DFT results

DD-PBE0 on HSE06 geometries gives Bi on Si's site next to C on Si's site in diamond cubic Si (Fd-3m) (charge 0, spin 1/2, about C3v symmetry, nucleus: Si with 3 Si at 2.33 to 2.34 Å and 1 Bi at 2.65 Å, 4.42 Å from the atom with the most spin, mean of 3 alike) a net unpaired spin inside the atomic Voronoi polyhedron of 0.079 electrons.

r2SCAN on HSE06 geometries predicts that the Sb–vacancy complex (SbSn–VSn) in rutile SnO2 (charge -2, spin 1/2, about C1 symmetry, nucleus: Sn with 6 O at 1.94 to 2.10 Å, 4.73 Å from the atom with the most spin) (remark: not fully relaxed) has a net unpaired spin inside the atomic Voronoi polyhedron of 0.000 electrons.

PBEsol on HSE06 geometries gives the La–Si complex (LaHf–SiHf) in ferroelectric orthorhombic HfO2 (charge 0, spin 1/2, about C1 symmetry, nucleus: Hf with 7 O at 2.05 to 2.23 Å, 2.23 Å from the atom with the most spin) (remark: a lower, rearranged state exists; the electron may be partly the host's own) a net unpaired spin inside the atomic Voronoi polyhedron of -0.008 electrons.

r2SCAN on HSE06 geometries predicts that a Sb-for-Ga substitution (SbGa) in zinc blende GaP (charge -1, spin 1/2, about C3v symmetry, nucleus: P with 3 Ga at 2.33 to 2.34 Å, 2.99 Å from the atom with the most spin) has a net unpaired spin inside the atomic Voronoi polyhedron of 0.130 electrons.

PBEsol on HSE06 geometries gives Ti in an interstitial position (Ti_i) in diamond-cubic Ge (Fd-3m) (at the measured lattice, charge +1, spin 3/2, about Td symmetry, nucleus: Ge with 4 Ge at 2.45 Å, 6.19 Å from the atom with the most spin, mean of 12 alike) a net unpaired spin inside the atomic Voronoi polyhedron of 0.006 electrons.

DD-PBE0 on HSE06 geometries gives the Fe–Si complex (FeGa–SiGa) in beta-Ga2O3 (C2/m) (charge +1, spin 5/2, on the Ga site with 4 O at a mean 1.84 Å and the Ga site with 6 O at a mean 2.00 Å, about Cs symmetry, nucleus: Fe with 6 O at 1.95 to 2.12 Å, part of the defect and with the most spin) a net unpaired spin inside the atomic Voronoi polyhedron of 4.327 electrons.

HSE06 hybrid DFT predicts that the Ti–Y complex (TiAl–YAl) in wurtzite AlN (charge 0, spin 1/2, about Cs symmetry, nucleus: Y with 5 N at 2.16 to 2.90 Å, part of the defect, 3.14 Å from the atom with the most spin) has a net unpaired spin inside the atomic Voronoi polyhedron of 0.024 electrons, a spin-up minus spin-down p occupation in the atom's PAW sphere of 0.004 electrons, a d contribution to the site's PAW-sphere spin magnetisation of 0.022 electrons and a f-orbital spin population in the atom's PAW sphere of 0.003 electrons.

DD-PBE0 on HSE06 geometries predicts that the Ti–H complex (Ti_Hf–H_i) in Hf1 O4 Si1 (I41/amd) (charge 0, spin 1/2, about C1 symmetry, nucleus: Si with 4 O at 1.60 to 1.69 Å, 3.86 Å from the atom with the most spin) has a net unpaired spin inside the atomic Voronoi polyhedron of 0.000 electrons.